Q: What does DFT (LDA) give for rutile TiO2 with 2 Dy for Ti and 1 O vacancy in 12 formula units (lowest arrangement found, stress-free, space group P1, the ideal rutile cell's axes a ≤ b) (remark: not checked against measurements; the rutile cell is partly reconstructed; the rutile cell can't hold a distortion that may lower it; undoped rutile TiO2 comes out much too soft; includes local shifts around the defects)?
A: The mean Ti polar displacement ⟨u$_{a}$⟩ is 0.030 Å, the avg. Ti polar shift ∥ b is 0.051 Å and the average Ti polar off-centering along c is 0.034 Å.

Q: What does r2SCAN + harmonic transition-state theory give for a-HfO$_{2}$/a-SiO$_{2}$ interface with a nearby oxygen vacancy (0.8 Å into the amorphous SiO2 from interface 1, total charge +1, reaction: H in the O vacancy → the vacancy + H on a nearby anion) (remark: one path at one site in one model; only H's modes are counted; no tunnelling; not checked against measurements)?
A: The forward kinetic isotope effect, k$_{H}$/k$_{D}$, at 125 °C is 2.5, the forward kinetic isotope effect, k$_{H}$/k$_{D}$, at 400 °C is 1.8, the k$_{r}$,H/k$_{r}$,D at 125 °C is 4.3 and the k$_{r}$,H/k$_{r}$,D at 400 °C is 2.5.

Q: What does PBE0-D3(BJ)//ωB97X-D3(BJ) give for the gas-phase dissociative ionization e⁻ + SiF(NHMe) → Si(NHMe) + F⁺ + 2 e⁻ (remark: not checked against measurements)?
A: The thermochemical threshold at 0 K is 23.53 eV.

Q: What does r2SCAN ΔSCF on r2SCAN+rVV10 geometries give for a C atom (in C5H8O2; bonded to H and 2 C) of reacted acetylacetone (enol) (turned into C6H11O2 (with CH3 from the slab, on Si)) on α-cristobalite SiO2(101) with 2.4 OSiMe3 and 2.4 OH per nm² (coverage 0.61 per nm²) (remark: its lab check passed, but had no case like this; one of several forms of this termination; other products may be lower)?
A: The C 1s binding energy (referenced to the vacuum level of the adsorbate-free surface, calibrated to one measured line) is 288.39 eV.

Q: What does RPBE//rev-vdW-DF2 give for the reaction CH3NHCH* → CH3NHC* + H* on Si-terminated CoSi2(111) (remark: not checked against measurements)?
A: The ΔE$_{r}$ (each adsorbed species calculated separately) is -0.05 eV.

Q: What does ωB97M-V without VV10//ωB97X-D3(BJ) give for gaseous AlMe(nPr) (name: methyl(propyl)aluminium)?
A: The dipole moment is 0.54 D.

Task: estimate the r2SCAN+rVV10 with HSE06 band edges result for sulfur-site fluorine (FS) in ordered GeSe$_{0.75}$S$_{0.25}$ (space group P-1, triclinic) (an ordered alloy, in the growth that favours it most, with chemical potentials relative to the elements of -3.34 eV for F and -0.6 eV for S) (remark: not checked against measurements).
Answer: energy of formation for net charge +1 with the electron chemical potential at the VBM 0.68 eV, energy of formation for net charge 0 with the electron chemical potential at the VBM 1.83 eV, energy of formation for net charge -1 with the electron chemical potential at the VBM 2.54 eV and formation energy with the Fermi level at midgap 1.41 eV

Task: estimate the DFT (r2SCAN) result for a lutetium–carbon defect pair (LuHf–CO) in monoclinic hafnium oxide (charge 0, at a 3-fold site of O, C1 symmetry, local vibrational mode: the only one) (remark: its lab check passed, but had no case like this).
Answer: ω$_{harm}$ 875 cm-1, vibrational frequency in the harmonic approximation with the defect's C labelled as ¹³C rather than ¹²C 851 cm-1 and harmonic wavenumber after ¹⁶O → ¹⁸O isotopic substitution of one oxygen atom 1.48 Å from the defect's carbon 866 cm-1

Q: What does hybrid DFT (HSE06) give for a regular O atom near the interface of amorphous Al2O3 on bixbyite In2O3(001) (0.0 Å into the amorphous Al2O3 from interface 2, total charge +1, reaction: O-H → H on another O, sought towards the channel's middle) (remark: one path at one site in one model; not checked against measurements)?
A: The E$_{TS}$ − E$_{IS}$ is 0.12 eV.

Task: estimate the DFT (r2SCAN) result for an O atom (bonded to 2 In and 1 Ga; 1.95 Å from the defect) at interstitial H (charge +1; as a hydroxyl; nearest metals Zn at 2.5 Å, Zn at 2.5 Å, In at 2.7 Å, Zn at 2.7 Å and In at 3.0 Å) in amorphous In-Ga-Zn-O (In:Ga:Zn = 2:1:3) (remark: such values missed their lab check; a learned potential made the glass).
Answer: ¹⁷O quadrupolar coupling constant C_Q 4.55 MHz and quadrupolar asymmetry parameter η$_{Q}$ 0.28

Task: estimate the r2SCAN+SOC + a Boltzmann size-effect model result for half-Heusler NiZnSb (averaged over orientations, single crystal with fully diffuse surfaces) (remark: not checked against measurements; its bulk resistivity comes from a calculation that missed its lab check).
Answer: line resistivity at 295 K (5 nm CD, aspect ratio 1) 27.7 uOhm cm, line resistivity at 295 K (10 nm CD, aspect ratio 1) 17.8 uOhm cm, line resistivity at 295 K (20 nm CD, aspect ratio 1) 12.7 uOhm cm and line resistivity at 295 K (50 nm CD, aspect ratio 1) 9.76 uOhm cm

Task: estimate the r2SCAN + T-matrix and Boltzmann transport result for zinc-site tungsten (WZn) in indium gallium zinc oxide (space group R3m, rhombohedral) (ordered model, charge +4, no free-carrier scattering, 1e20 defects/cm³, averaged over directions) (remark: this method missed its lab check on dopants that give free carriers; the defect's scattering is probably a little low; the real, disordered material conducts heat much less well).
Answer: lattice thermal conductivity κ$_{L}$ at 300 K including only the force-constant perturbation of the defect 16.6 W/(m·K)

Task: estimate the DFT (LDA) result for polar orthorhombic (Pca21) Hf0.5Zr0.5O2 with Ce on 6.25% of the cation sites ((001) film at +2% biaxial strain, one quasi-random Hf15Zr15Ce2O64 cell, uniform polarization reversal through the tetragonal structure) (remark: not checked against measurements; the tetragonal structure is no minimum here, so the path may pass by others).
Answer: energy of the switched state relative to the initial state, with the dopant sites unchanged 2.8 meV per formula unit and P$_{s}$ along c (ΔP/2) 47.9 μC cm⁻²

Q: What does hybrid DFT (HSE06) give for an O vacancy with added 2 H near the interface of amorphous Al2O3 on amorphous InGaZnO4 (6.6 Å into the amorphous InGaZnO4 from interface 2) (remark: one site in one model; includes a wider rearrangement of the stack; not checked against measurements)?
A: The binding energy relative to 2 separated H interstitials 4.7 Å deep in amorphous InGaZnO$_{4}$ (positive for binding), with the Fermi level at the a-InGaZnO$_{4}$ CBM is -0.93 eV.

Task: estimate the CCSD(T)//PBE0-D3(BJ) result for the gas-phase reaction Ag(Me-amd) + H2O → Ag(OH) + HMe-amd (Me-amd: N,N'-dimethylacetamidinato) (remark: not checked against measurements; the saddle lies below the separated products; the reactants first form a complex; the barrier from the reactants' complex may be much higher).
Answer: ΔH‡ (298 K), one step, relative to separated reactants -61.1 kJ/mol

Task: estimate the PBE0-D3(BJ) on r2SCAN+rVV10 geometries result for one HCl molecule in OSG (SiCOH) with one methyl group per three Si atoms (modeled as Si$_{30}$C$_{10}$O$_{55}$H$_{30}$) (at one cell's bottleneck, in a ring of 13 Si and 13 O atoms, centred 1.07 Å from the nearest atom of the undisturbed glass, closest contact H to O 1.76 Å) (remark: not checked against measurements; the glass is a bond-switching model; one of the path's saddles is unconfirmed, so the barrier may be too low; the top is approximate, as no saddle converged).
Answer: E$_{TS}$ − E$_{gas}$ for permeation (TS: highest point of the easiest path through the glass, gas: free-gas reference state) 0.30 eV and diffusion barrier (highest point on the lowest-barrier path through the glass, relative to the lowest-energy site) 0.74 eV

Task: estimate the rev-vdW-DF2 result for AlHI$_{2}$* → AlI$_{2}$* + H* on the Al-terminated Al$_{3}$Ta(110) surface.
Answer: transition-state Al–H bond length for the bond being broken 2.61 Å, TS imaginary mode frequency with a frozen slab (absolute value) 343 cm-1, net Bader charge of the adsorbate at the transition state -1.16 e and E$_{ZPE}$(TS) − E$_{ZPE}$(IS) -0.06 eV

Task: estimate the hybrid DFT (HSE06) result for zirconium-site chromium (CrZr) in monoclinic zirconia (in its lowest form at each charge) (remark: the supercell may bias an open shell's anisotropy; not checked against measurements).
Answer: dE_f/dε for biaxial strain in the (001) plane, tension positive, q = 0 185 meV/% and strain coefficient of the formation energy for uniaxial stress along [100], tension positive, charge state q = 0 33 meV/%

Q: What does r2SCAN with HSE06 band edges give for copper-site indium (InCu) in cuprite (cuprous oxide) (remark: a further charge may be stable)?
A: The lowest charge state that is stable is 0.00 e.

Task: estimate the r2SCAN+rVV10 result for formerly bare AlN(10-10) after exchanging 3.2 N per nm² for F at 3 F per N (0.93 nm² cell).
Answer: mean net atomic charge (Bader) of added F with 1 Al neighbors -0.87 e and mean F-Al bond length for added fluorine bonded to 1 Al 1.641 Å

Q: What does RPBE on rescaled r2SCAN geometries give for the Ru_Cu–Cl_Cu defect pair in copper (space group Fm-3m, cubic) (108-site supercell, 3.86 Å apart, on lattice sites 3.57 Å apart, sharing 4 host neighbours) (remark: the same calculation in r2SCAN missed its lab check on indium's pairs in Cu and Ag; the interaction reaches far, so further shells and periodic images may matter; may not be converged with the k-mesh)?
A: The binding energy E$_{b}$ (positive values indicate an attractive interaction) is -0.031 eV.

Task: estimate the r2SCAN-D4//ωB97X-D3(BJ) result for the electron-induced loss of a singly charged fluorine cation from gas-phase SnF$_{2}$Br$_{2}$ leaving neutral SnFBr$_{2}$ and 2 free electrons (remark: not checked against measurements).
Answer: thermochemical threshold at 0 K 22.01 eV

Task: estimate the ωB97X-D3(BJ) result for the transition state for the gas-phase abstraction reaction SiH$_{3}$N(CH$_{3}$)$_{2}$ + H → SiH$_{2}$N(CH$_{3}$)$_{2}$ + H$_{2}$ (doublet path).
Answer: imaginary frequency magnitude 804 cm-1, overall charge on the first reactant's atoms by Hirshfeld (stockholder) partitioning 0.05 e and fragment spin population of reactant 1 0.34

Q: What does RPBE ΔSCF on r2SCAN+rVV10 geometries give for an N atom (in N2; bonded to N) of reacted N2O (split into N2 (on Ni) and O (on Al and Ni)) on bare NiAl(110) (coverage 1.08 per nm²) (remark: not checked against measurements; other products may be lower)?
A: The core-level N 1s binding-energy shift (relative to N bonded to N and O in gaseous N2O, after adding the adsorbate-free surface's work function) is -8.43 eV.